DFT results

H transfer from adsorbed N2H4 to adsorbed acac, giving Hacac* + NH2NH*, on Ru(10-11), Hacac: acetylacetone (enol), acac: acetylacetonate by RPBE//rev-vdW-DF2 (remark: not checked against measurements) → reaction energy for separately adsorbed reactants and products 0.01 eV
Si(111):H (1 H per top Si), etch step (*Si)GeCl3 → *SiCl + GeCl2(g) (GeCl2 leaving), supercell cross-section 1.15 nm² by HSE06-D3(BJ)//r2SCAN+rVV10 with a ωB97M-V cluster correction (remark: not checked against measurements) → reaction energy (to the adsorbed products, before desorption) 0.29 eV
Al(CH3)BrCl* -> Al(CH3)Cl* + Br* on γ-TiAl(110) with Al termination by r2SCAN+rVV10//rev-vdW-DF2 (remark: this method puts whole depositions too far uphill; the slab's lower magnetic state isn't used) → reaction energy for separately adsorbed reactants and products 0.14 eV
amorphous Al2O3 with 7.2 OH/nm², reaction acetone → acetone* (bound by its C and its O), simulation cell cross-section 1.11 nm² by optB88-vdW//r2SCAN+rVV10 (remark: not checked against measurements; one patch of a glass that a learned potential made; the slab has a lower form) → ΔE, separated reactants → adsorbed products, annealed surface -0.77 eV
SiCl2F* → SiClF* + Cl* step on the Si-terminated IrSi(011) slab (axes b < a < c) by RPBE//rev-vdW-DF2 (remark: not checked against measurements) → reaction energy for separately adsorbed reactants and products -0.68 eV
reaction tmeda* → CH3N(CH3)CH2CHN(CH3)CH3* + H* on Ni-terminated δ-Ni2Si(100) (axes b < a < c), tmeda: tetramethylethylenediamine by RPBE//rev-vdW-DF2 (remark: not checked against measurements) → reaction energy for separately adsorbed reactants and products 0.48 eV
decomposition of chemisorbed or physisorbed CH3CH(CH3)N to surface-bound CH3C(CH3)N and H on Al/Ni-terminated NiAl(110) by r2SCAN+rVV10//rev-vdW-DF2 (remark: not checked against measurements) → reaction energy for separately adsorbed reactants and products 0.15 eV
reaction C6H6* → cyclo[CCHCHCHCHCH]* + H* on Si-terminated C54-TiSi2(111) by optB88-vdW//rev-vdW-DF2 (remark: not checked against measurements) → reaction energy for separately adsorbed reactants and products 0.07 eV
amorphous HfO2 with 6.7 OH per nm², reaction O-H* + Ru(EtCp)2 → O-Ru(EtCp)* + EtCpH (Ru(EtCp)2 = bis(ethylcyclopentadienyl)ruthenium) at a full inhibitor layer of trimethoxy(propyl)silane (bound by Si(nPr)(OMe)3 + H* → SiC5H13O2* + CH4O; 2.5 per nm²), less one molecule per cell,, 1.19 nm² cell by rev-vdW-DF2//r2SCAN+rVV10 (remark: not checked against measurements; a surface atom is drawn up, over an unknown barrier; one patch of a glass that a learned potential made; the separated products may be too high) → ΔE_rxn (separated reactants → separated products) 2.96 eV
the reaction NH2* + O* → NH* + OH* on Al-terminated θ-CuAl2(001) by r2SCAN+rVV10//rev-vdW-DF2 (remark: not checked against measurements) → reaction energy for separately adsorbed reactants and products 0.54 eV
Cu2O(100) with 5.6 bridging OH/nm² (model of native copper oxide), reaction O-H* + Ru(C6H6)(chd) → O-Ru(C6H6)(chd·H)* (Ru(C6H6)(chd) = (benzene)(1,3-cyclohexadiene)ruthenium), simulation cell cross-section 1.43 nm² by r2SCAN+rVV10 (remark: not checked against measurements) → energy of the adsorbed products relative to the separated reactants -0.42 eV
the reaction Rh(C2H4)2(Cp)* + O* → Rh(C2H4)2* + cyclo[CH(O)CHCHCHCH]* on Rh(211) by RPBE//rev-vdW-DF2 (remark: this method puts whole depositions too far uphill; a pose with a barely broken bond is lower) → reaction energy for separately adsorbed reactants and products -1.09 eV